First-principles data

Calculations on the reaction RhCp(CO)2* + O* → RhCp(CO)* + CO2* on Rh(111) with RPBE//rev-vdW-DF2 (remark: this method puts whole depositions too far uphill) yield a reaction energy at infinite separation of the adsorbed species of 0.35 eV.
Calculations on BaSn3 (space group P63/mmc) (r2SCAN structure) with LAK yield a ballistic-limit conductance per cross-sectional area, current crossing the (0001) plane of 0.661 ×10¹⁵ S/m², a ballistic-limit conductance per cross-sectional area, current crossing the (101̄0) plane of 0.192 ×10¹⁵ S/m², a ballistic-limit conductance per cross-sectional area, current crossing the (112̄0) plane of 0.195 ×10¹⁵ S/m² and a ballistic-limit conductance per cross-sectional area, current crossing the (101̄1) plane of 0.524 ×10¹⁵ S/m².
With RPBE, we obtain for the asymmetric 54.0° grain boundary (-2 -11 8)/(-4 -1 2) (Σ63) in bcc Mo (remark: not checked against measurements) a grain boundary energy of 1.8 J m-2.
Calculations on substitutional chlorine in cubic diamond (C) (charge -2, spin 1/2, about Cs symmetry, nucleus: C with 4 C at 1.53 to 1.54 Å, 3.73 Å from the atom with the most spin, mean of 2 alike) with PBEsol on HSE06 geometries yield an isotropic ¹³C hyperfine coupling constant of 19.8 MHz, a dipolar ¹³C hyperfine coupling constant T (A∥ = a_iso + 2T) of 1.01 MHz and a local spin population from Voronoi analysis of 0.011 electrons.
With r2SCAN+rVV10//rev-vdW-DF2, we obtain for IrO(CH₂CHCH₂)_ads on iridium (111) (remark: the same calculation in rev-vdW-DF2 missed its lab check) a formation energy referenced to solid Ir and gas-phase CH₄, H₂O and H₂ of 3.74 eV.
With ωB97M-V//ωB97X-D3(BJ), we obtain for the gas-phase dissociation Al(C5Me5)Me⁺ → AlMe⁺ + C5Me5 (remark: not checked against measurements) a dissociation energy at 0 K of 5.02 eV.
Calculations on Ru(CH₃C(CH₂)C(CH₂)CH₂) adspecies on the Al-terminated (100) surface of RuAl with rev-vdW-DF2 yield a net QTAIM charge on the adsorbate of -2.69 e, a work function change upon adsorption at one adsorbate per 1.07 nm² of 0.33 eV and a maximum harmonic vibrational wavenumber of the adsorbate of 3069 cm⁻¹.
With PBE0-D3(BJ), we obtain for gaseous cyclo[CH(SiH3)CHCHCHCH] a d_max(C-C) of 1.48 Å.
Calculations on SiF₂I* on Si-terminated PtSi(011) (setting with b < a < c) with r2SCAN+rVV10//rev-vdW-DF2 (remark: the same calculation in rev-vdW-DF2 missed its lab check) yield a formation energy referenced to gas-phase HF, SiH₄, HI and H₂ of -4.50 eV.
Calculations on the Ru adatom on the Al/Ru-terminated (112) surface of Os₂Al₃-type Ru₂Al₃ (ideal cut, lowest-energy termination) with r2SCAN + transition-state theory with r2SCAN vibrations (remark: this method missed its lab check on pure metals' adatoms; uses lower magnetic states in which it wasn't relaxed; this ideal face wouldn't be stable in equilibrium) yield a log10 of the defect diffusivity along [1̄10] in cm²/s at 300 °C of -14.5, a decimal logarithm of the thickness-weighted surface mass diffusivity δD in cm³/s at 100 °C, [1̄10] direction, in the stoichiometric crystal of -43.4, a decimal logarithm of the thickness-weighted surface mass diffusivity δD in cm³/s at 300 °C, [1̄10] direction, in the stoichiometric crystal of -31.9 and a decimal logarithm of the thickness-weighted surface mass diffusivity δD in cm³/s at 400 °C, [1̄10] direction, in the stoichiometric crystal of -28.7.
Calculations on a C atom (bonded to H and 2 C; the 2nd highest in binding energy of 3 such) of gaseous ethylbenzene (PhEt) (isolated molecule) with r2SCAN on r2SCAN+rVV10 geometries yield an atoms-in-molecules (AIM) charge on C in the ground state of -0.02 e and a q_Bader(C) with the core hole (hole charge included) of -1.25 e.
With dielectric-dependent range-separated hybrid r2SCAN, we obtain for Al adsorbed on free-standing monolayer 1T-PtSe₂ (remark: the same atoms are lower as another defect; such values missed their lab check) a (+/2+) CTL above the VBM of -0.12 eV, a (+/2+) CTL below the CBM of 2.60 eV and an ε(+2/+1) − E_vac of -6.57 eV.
With DFT-PBEsol, we obtain for the band of the O-H stretch of OH bonded to Si (3 modes per cell) at the reacting site before the step O-H* + Si(nPr)(OMe)3 → O-Si(nPr)(OMe)2* + MeOH on α-cristobalite SiO₂(101) slab bearing 4.9 single silanols (≡Si-OH) per square nanometer of surface (1.6 nm² cell) a mean internuclear distance r of the bonds taking part in the stretch of 0.979 Å.
With DD-RSH-CAM, we obtain for Pd on Zr's site in ZrO2 (space group Pca21) an emission linewidth at 300 K for electron capture by the -1 charge state of 0.82 eV.
Calculations on thermal ALD of NiSi2 on Si-terminated NiSi2(111) from Ni(tmeda)Cl2, then SiH4 (doses: 10 Pa for 2 s then 100 Pa for 10 s, with 5 s purges, tmeda: tetramethylethylenediamine) with a mean-field microkinetic model on r2SCAN+rVV10//rev-vdW-DF2 (worse than guessing on published processes) (remark: this model missed its lab check; growth from the precursor alone may be false; the model has no sink for the precursor's carbon, so any that stays limits growth; some by-products' volatility is assumed; the precursor may be bound too weakly, as this method favours another spin; saturation is unsure, as dense layers rebuild the surface; no growth of NiSi2; that may be false, as this functional puts deposition too far uphill) yield a net GPC (Ni, 200 °C) of 0.00 atoms/nm² and a net GPC (Si, 200 °C) of 0.00 atoms/nm².
Calculations on a Ga atom (with a share of the trapped electrons; neighbours O at 1.89, 1.89 and 1.99 Å; nearest metal Zn at 2.50 Å; 1.43 Å from the defect) at an O vacancy holding one H (charge -1; as H on metal; the missing O was bonded to 2 Ga and 1 Zn; nearest metals Zn at 1.4 Å, Ga at 1.4 Å, Ga at 2.0 Å, Zn at 3.4 Å and Zn at 3.7 Å) in melt-quenched amorphous InGaZnO₄ (quench rate 3 K/ps) with HSE06 on r2SCAN geometries (remark: such values missed their lab check; a learned potential made the glass; it may ionize in a larger cell; metals trap two of the electrons, and in HSE06 such forms are almost never as stable as charge +1) yield a ⁷¹Ga quadrupole coupling C_Q (eQV_zz/h) of -24.9 MHz and a quadrupolar asymmetry of 0.73.
Calculations on a vacancy of C in 3C-SiC (space group F-43m) (3C polytype, charge +1, spin 1/2, about Cs symmetry, nucleus: Si with 3 C at 1.86 to 1.90 Å, with the most spin) with r2SCAN on HSE06 geometries (remark: the isotropic part lacks core polarization) yield a ²⁹Si Fermi contact term of -148 MHz and a b(²⁹Si) (A∥ = a + 2b) of -18.6 MHz.
With PBE0-D3(BJ)//ωB97X-D3(BJ), we obtain for the gas-phase dissociative electron attachment e⁻ + Ni(EtCp)F → Ni(EtCp) + F⁻ (remark: not checked against measurements) a thermochemical threshold at 0 K of 2.01 eV.
Calculations on an indium-site vacancy in zinc-blende InP (charge -1, spin 1, about C2v symmetry, nucleus: In with 4 P at 2.53 to 2.59 Å, 4.86 Å from the atom with the most spin, mean of 4 alike) with DFT-HSE06 (remark: a lower, rearranged state exists; the ground state is unsure; the isotropic part lacks core polarization) yield a ¹¹⁵In isotropic hyperfine constant of 13.5 MHz and a ¹¹⁵In anisotropic HF coupling A_aniso (A∥ = A_iso + 2A_aniso) of 1.84 MHz.
With RPBE//rev-vdW-DF2, we obtain for the (011) surface of Rh2Si (space group Pnma) (outer planes as cut: Si2/Si2/Rh2/Rh2 at depths of 0.0/1.0/1.1/2.1 Å, axes: 5.5 × 3.9 × 7.4 Å) (remark: not checked against measurements) a work function of 4.66 eV.
With harmonic transition-state theory on RPBE//rev-vdW-DF2, we obtain for the reaction Ti(CH3)Cl2* → TiCl2* + CH3* on Al-terminated Al3Ti(110) a log10 of the forward rate coefficient in s⁻¹ at 200 °C of 9.1, a log10 of the forward rate coefficient in s⁻¹ at 300 °C of 9.9, a log10 of the forward rate coefficient in s⁻¹ at 400 °C of 10.5 and a log10 of the backward rate constant in site⁻¹ s⁻¹ at 300 °C and unit coverages of 8.8.
Calculations on the reaction Mo(NMe2)4 → C8H23MoN4* + H* (by C-H scission; Mo(NMe2)4 = tetrakis(dimethylamido)molybdenum) at a full inhibitor layer of (dimethylamino)trimethylsilane (bound by SiMe3(NMe2) → SiC5H14N* + ½ H2; 2.0 per nm²) on bare W(110) slab (1.48 nm² cell, gas at 10 Pa) with transition-state theory on rev-vdW-DF2//r2SCAN+rVV10 (remark: not checked against measurements; an unconfirmed saddle; with estimated vibrations) yield an Arrhenius activation energy Ea with the adsorbed state as initial state, T = 250 °C of 1.45 eV, a log k (base 10, k in s⁻¹) for the surface reaction from the adsorbed state at 250 °C of -5.4 and a log10 of the reaction probability at 250 °C of -20.0.
With r2SCAN+rVV10, we obtain for tetragonal P42/nmc HfO₂ with Pb substituting 9.38% of the cation sites and charge-compensating vacancies on 4.69% of the O sites (stress-free, one quasi-random Hf29Pb3O61 cell) (remark: the tetragonal cell is distorted, and is tetragonal only on average) a crystallographic density of 10.465 g/cc and an effective polar phonon frequency of 244 cm⁻¹.
With DFT-r2SCAN, we obtain for an α-In₂Se₃ monolayer (at -2% biaxial strain, relaxed from a polar start, fourfold metal below and sixfold above) (remark: not checked against measurements) a cell parameter a of 3.972 Å, a thickness between the outermost atomic planes of 6.84 Å, a height of the middle anion above the metals' mean of 0.399 Å, an out-of-plane 2D polarisation (positive upwards) of -12.20 pC/m, an electrostatic potential offset of the upper vacuum from the lower vacuum of -1.378 V and a mean in-plane 2D stress (positive if tensile) of -2.24 N/m.
Calculations on cyclo[C(CH3)(SiCl2)CHCHCHCH] adsorbed on Si-terminated ZrSi2(021) (axes c < a < b) with RPBE//rev-vdW-DF2 (remark: the same calculation in rev-vdW-DF2 missed its lab check) yield a formation energy referenced to gas-phase CH₄, SiH₄, HCl and H₂ of 6.28 eV.
Calculations on O interstitial near the o-HfO₂(100)/a-SiO₂ interface (6.2 Å into the amorphous SiO2 from interface 2, bonded to 2 Si at charge 0, bonded to 2 Si at charge -2, Fermi level at the VBM of orthorhombic HfO2, against O2 molecules) with DFT-HSE06 (remark: one site in one model; not checked against measurements) yield an E^f (q = 0) of 1.88 eV.
Calculations on the aqueous oxidation of the Si-Sn bond of Si(OH)3-SnH3 (a cluster model of SiGeSn) by peracetic acid (3 further explicit waters, etchant at 1 mol/L, multistep oxidation) with r2SCAN-D4/SMD//B3LYP-D4 (remark: this method missed its lab check) yield a Gibbs free energy of activation ΔG‡ at 25 °C for the greatest climb from the reactants or any previously reached minimum of 64.2 kJ/mol and a per-bond log10 TST rate (rate in s⁻¹) for 1 M etchant at T = 25 °C of 1.6.
With r2SCAN+rVV10, we obtain for TiCl4 adsorbed on fluorinated rutile SnO2(110), with 4.7 terminal F and 4.7 bridging F per nm² (coverage 0.78 per nm², intact) (remark: the gap nearly closes, so it's sensitive to the cell and method) a deformation energy of the substrate of 0.21 eV, a ΔE_def of the adsorbate of 0.92 eV, an adsorbate-surface interaction energy E_int at the adsorbed geometry of -1.69 eV, a change in nonlocal dispersion energy on adsorption of -0.43 eV, a zero-point vibrational energy difference upon adsorption of 0.02 eV and a maximum harmonic frequency of the adsorbate of 454 cm⁻¹.
With DFT-PBEsol, we obtain for monoclinic (P21/c) ZrO2 with Ba on 3.12% of the cation sites and Ta on 6.25% of the cation sites (stress-free, one quasi-random Zr29Ta2BaO64 cell) a mean strain-clamped static permittivity, electronic plus ionic of 21.9, a lowest principal low-frequency permittivity at constant strain, electronic plus ionic of 17.6, an intermediate principal static dielectric constant (strain-clamped) of 23.2 and a largest principal static dielectric constant at fixed strain of 25.1.
With harmonic transition-state theory on r2SCAN+rVV10//rev-vdW-DF2, we obtain for the reaction NiI* → Ni* + I* on Ni-terminated δ-Ni2Si(100) (axes b < a < c) (remark: the same calculation in rev-vdW-DF2 missed its lab check on barriers; no saddle was found on the path) a log10 of the forward rate coefficient in s⁻¹ at 200 °C of 5.4, a log10 of the forward rate coefficient in s⁻¹ at 300 °C of 6.8, a log10 of the forward rate coefficient in s⁻¹ at 400 °C of 7.9 and a log10 of the backward rate constant in site⁻¹ s⁻¹ at 300 °C and unit coverages of 9.5.
With ωB97X-D3(BJ), we obtain for gaseous Co(SiCl3)(CO)4⁻ (doublet, anion of: tetracarbonyl(trichlorosilyl)cobalt) a widest C–Co–Si angle of 175 °.
Calculations on dissociative electron capture by gaseous GeOBr to give GeO⁻ and atomic bromine with ωB97M-V//ωB97X-D3(BJ) (remark: not checked against measurements) yield a thermochemical threshold at 0 K of 0.57 eV.